Computed values

OH-terminated amorphous SiO2 (4.1 OH nm⁻²), surface O atom (bonded to Si, and to Hf of the adsorbate; accepting an H bond from O; 0.4 Å below the adsorbate-free surface's top heavy atom) beside reacted Hf(NEtMe)4 (turned into C12H33HfN4 (with H from the slab, on O)), coverage 0.69 per nm² | HSE06 ΔSCF on r2SCAN+rVV10 geometries (remark: its lab check passed, but had no case like this; one small patch, and a learned potential made the glass; the surface is metastable, as it has a lower form; other products may be lower) | binding energy E_b of the oxygen 1s level with respect to the vacuum level of the surface without adsorbates (calibrated to one measured line) 536.31 eV | O 1s chemical shift referenced to the substrate's own O 1s line -1.86 eV
hydroxylated α-Al2O3(0001) surface with 15.3 bridging OH groups per nm², surface O atom (bonded to H and 2 Al, and to Ta of the adsorbate; donating 2 H bonds to O; level with the adsorbate-free surface's top heavy atom; O-Al 1.92 to 2.00 Å, O-adsorbate Ta 2.21 Å) beside the adsorbed product of the step O-H* + TaCl5 → O-TaCl4* + HCl, coverage 0.73 per nm² | r2SCAN ΔSCF on r2SCAN+rVV10 geometries (remark: its lab check passed, but had no case like this; the product may have lower forms) | binding energy E_b of the oxygen 1s level with respect to the vacuum level of the surface without adsorbates (calibrated to one measured line) 536.31 eV | O 1s chemical shift referenced to the substrate's own O 1s line 2.07 eV | O 1s XPS shift due to initial-state effects, measured from the substrate's own peak 1.85 eV | final-state (screening) contribution to the O 1s binding energy shift from the substrate line 0.22 eV
fluorinated monoclinic HfO2(-111) surface (18.3 F/nm²), O atom (bonded to C, and to Hf of the surface) of intact adsorbed acetic acid, coverage 0.76 per nm² | PBEsol ΔSCF on r2SCAN+rVV10 geometries (remark: its lab check passed, but had no case like this; the surface is metastable, as it has a lower form; a bond of the surface opens) | binding energy E_b of the oxygen 1s level with respect to the vacuum level of the surface without adsorbates (calibrated to one measured line) 539.32 eV | O 1s chemical shift referenced to the substrate's own O 1s line 1.49 eV